We ran HSE06 on arsenic substituting for magnesium (As_Mg) in sellaite (MgF2) (μi = μi(pure element) for every species) (remark: not checked against measurements) and found that its formation energy (EF = Eg/2) is 7.19 eV, its preferred defect charge q with the electron chemical potential at mid-gap is 1 e, its defect formation energy at the valence band maximum (q = +1) is 2.46 eV, its defect formation energy at the valence band maximum (q = 0) is 8.61 eV, its defect formation energy at the valence band maximum (q = -1) is 16.10 eV and its defect formation energy at the valence band maximum (q = -2) is 24.30 eV.
When tantalum substituting for tungsten (Ta_W) in 2H-WSe2 (μi = μi(pure element) for every species) is calculated with rev-vdW-DF2 with HSE06 band edges (remark: not checked against measurements), the formation energy (EF = Eg/2) is -1.17 eV and the preferred defect charge q with the electron chemical potential at mid-gap is -1 e.
We ran rev-vdW-DF2 with HSE06 band edges on silicon substituting for oxygen (Si_O) in YAG (Y3Al5O12) (μi = μi(pure element) for every species) (remark: an unsure finite-size correction; not checked against measurements) and found that its formation energy (EF = Eg/2) is 7.91 eV and its preferred defect charge q with the electron chemical potential at mid-gap is 4 e.
We ran r2SCAN with HSE06 band edges on gadolinium substituting for silicon (Gd_Si) in 3C-SiC (No. 216) (μi = μi(pure element) for every species) (remark: not converged with the cell's size; the guest's 4f shell is frozen; not checked against measurements) and found that its formation energy (EF = Eg/2) is 4.80 eV and its preferred defect charge q with the electron chemical potential at mid-gap is 0.00 e.
When the chlorine interstitial (Cl_i) in 2H-MoTe2 (No. 194) (μi = μi(pure element) for every species) is calculated with rev-vdW-DF2 with HSE06 band edges (remark: a lower state may be missing; not converged with the cell's size; not checked against measurements), the formation energy (EF = Eg/2) is 0.84 eV and the preferred defect charge q with the electron chemical potential at mid-gap is -1 e.
When oxygen substituting for antimony (O_Sb) in zinc-blende AlSb (μi = μi(pure element) for every species) is calculated with r2SCAN+rVV10 with HSE06 band edges (remark: not checked against measurements), the formation energy (EF = Eg/2) is -1.54 eV and the preferred defect charge q with the electron chemical potential at mid-gap is -1 e.
We ran HSE06 on tantalum substituting for titanium (Ta_Ti) in tetragonal BaTiO3 (No. 99) (μi = μi(pure element) for every species) (remark: the perfect host is probably unstable at 0 K; a hybrid suits this metal reservoir poorly; not checked against measurements) and found that its formation energy (EF = Eg/2) is -0.81 eV, its preferred defect charge q with the electron chemical potential at mid-gap is 1 e and its defect formation energy at the valence band maximum (q = +1) is -2.49 eV.
When chromium substituting for lithium (Cr_Li) in rhombohedral LiNbO3 (No. 161) (μi = μi(pure element) for every species) is calculated with rev-vdW-DF2 with HSE06 band edges (remark: not checked against measurements), the formation energy (EF = Eg/2) is -0.64 eV and the preferred defect charge q with the electron chemical potential at mid-gap is 2 e.
When As on In's site in wurtzite InN (P63mc) (with the pure elements as reservoirs) is calculated with rev-vdW-DF2 with HSE06 band edges (remark: an unsure finite-size correction; not checked against measurements), the formation energy (EF = Eg/2) is -1.08 eV and the preferred defect charge q with the electron chemical potential at mid-gap is 2 e.
When tungsten substituting for hafnium (W_Hf) in orthorhombic hafnium oxide HfO2 (No. 29) (μi = μi(pure element) for every species) is calculated with HSE06 (remark: a hybrid suits this metal reservoir poorly; not checked against measurements), the formation energy (EF = Eg/2) is 5.81 eV, the preferred defect charge q with the electron chemical potential at mid-gap is 1 e, the defect formation energy at the valence band maximum (q = +2) is -0.20 eV, the defect formation energy at the valence band maximum (q = +1) is 2.77 eV, the defect formation energy at the valence band maximum (q = 0) is 6.21 eV and the defect formation energy at the valence band maximum (q = -1) is 11.05 eV.
We ran HSE06 on H on O's site in cubic Y2O3 (Ia-3) (with the pure elements as reservoirs) (remark: not checked against measurements) and found that its formation energy (EF = Eg/2) is 3.86 eV, its preferred defect charge q with the electron chemical potential at mid-gap is 1 e, its defect formation energy at the valence band maximum (q = +1) is 1.04 eV and its defect formation energy at the valence band maximum (q = -1) is 10.88 eV.
When the arsenic interstitial (As_i) in 3R-MoS2 (No. 160) (μi = μi(pure element) for every species) is calculated with r2SCAN+rVV10 with HSE06 band edges (remark: a lower state may be missing; not checked against measurements), the formation energy (EF = Eg/2) is 4.25 eV and the preferred defect charge q with the electron chemical potential at mid-gap is -1 e.
When phosphorus substituting for nitrogen (P_N) in 2H-AlN (μi = μi(pure element) for every species) is calculated with rev-vdW-DF2 with HSE06 band edges (remark: not checked against measurements), the formation energy (EF = Eg/2) is 4.54 eV and the preferred defect charge q with the electron chemical potential at mid-gap is 0.00 e.
We ran rev-vdW-DF2 with HSE06 band edges on bromine substituting for silicon (Br_Si) in B20 RuSi (μi = μi(pure element) for every species) (remark: an unsure finite-size correction; not checked against measurements) and found that its formation energy (EF = Eg/2) is 4.89 eV and its preferred defect charge q with the electron chemical potential at mid-gap is 1 e.
We ran r2SCAN with HSE06 band edges on carbon substituting for nitrogen (C_N) in monoclinic ordered Sc0.125Al0.875N (No. 8) (at the 4b lattice site of an ordered alloy, with 3 aluminum and 1 scandium neighbours averaging 1.91 Å from the site, atoms exchanged with the pure elemental phases) (remark: not checked against measurements) and found that its formation energy (EF = Eg/2) is 4.49 eV and its preferred defect charge q with the electron chemical potential at mid-gap is -1 e.
We ran HSE06 on aluminum substituting for silicon (Al_Si) in orthorhombic Si2ON2 (No. 36) (μi = μi(pure element) for every species) (remark: a lower state may be missing; not checked against measurements) and found that its formation energy (EF = Eg/2) is -0.22 eV, its preferred defect charge q with the electron chemical potential at mid-gap is -1 e, its defect formation energy at the valence band maximum (q = +1) is 2.26 eV, its defect formation energy at the valence band maximum (q = 0) is 2.33 eV and its defect formation energy at the valence band maximum (q = -1) is 3.08 eV.